First-principles data

Task: estimate the DFT (PBEsol) result for LaFe2Ga in P63/mmc (spins alternating (11-20) planes).
Answer: calculated band gap 0.0 eV

Task: estimate the DFT (PBEsol) result for Ag<sub>2</sub>CeN<sub>2</sub> in No. 164 (+2.4% biaxial strain parallel to (0001), zero out-of-plane strain).
Answer: calculated band gap 0.0 eV

Q: What does DFT-LDA give for AsIn<sub>4</sub>P<sub>3</sub> in No. 160?
A: The calculated band gap is 0.2 eV.

As measured, Se (P3121) has a band gap of 1.74 eV.
Task: estimate the HSE06@PBE result for trigonal Se in P3121.
Answer: calculated band gap 1.5 eV

Task: estimate the HSE03 result for TaMo3 in Immm.
Answer: calculated band gap 0.0 eV

Task: estimate the hybrid DFT (HSE06) result for Hf2ZnAl in P4/mmm.
Answer: calculated band gap 0.0 eV

Task: estimate the rVV10 result for C<sub>4</sub>Cl<sub>6</sub> in No. 12.
Answer: calculated band gap 3.7 eV

Q: What does r²SCAN+rVV10 give for Ge<sub>2</sub>HfO<sub>8</sub>Zr in No. 8?
A: The calculated band gap is 4.2 eV.

Task: estimate the evGW0@r²SCAN result for Ge<sub>2</sub>Pt<sub>2</sub>SeTe in No. 4 (-1% strain applied along the [010] axis).
Answer: calculated band gap 0.9 eV

Measurements on Mo5Si3 (I4/mcm) at ambient pressure find a band gap of 0 eV (metallic, no gap).
Q: What does DFT (r2SCAN) give for tetragonal Mo5Si3 in I4/mcm (at 4 GPa)?
A: The calculated band gap is 0.0 eV.

In experiments on InSb (zincblende, F-43m), the band gap is 0.18 eV (298 K).
Task: estimate the DFT (PBEsol) result for indium antimonide (InSb) in No. 194.
Answer: calculated band gap 0.0 eV

Experiment gives unstrained BeO (P63mc) a band gap of 10.6 eV.
Task: estimate the hybrid DFT (HSE06) result for alpha-beryllium oxide (-3.6% strain applied along the [1-100] axis).
Answer: calculated band gap 9.7 eV

Task: estimate the DFT (r2SCAN) result for GaPt<sub>4</sub>SnY<sub>4</sub> in No. 128.
Answer: calculated band gap 0.0 eV

Task: estimate the DFT (r2SCAN) result for Pd<sub>2</sub>SbTe<sub>3</sub> in No. 164.
Answer: calculated band gap 0.0 eV

Q: What does AM05 give for molybdenum trifluoride (MoF<sub>3</sub>) in No. 221?
A: The calculated band gap is 0.0 eV.

Q: What does optPBE-vdW give for CuInIrTi in No. 216?
A: The calculated band gap is 0.0 eV.